Calculated properties

According to DFT-PBEsol, In2Ta3Zr3 (No. 107) has a volume per atom of 20.0 Å^3/atom.
According to DFT-PBEsol, Ga5Te6 (No. 12) has a minimum optical phonon frequency ω_min at the Γ point (imaginary modes negative) of 44.83 cm-1.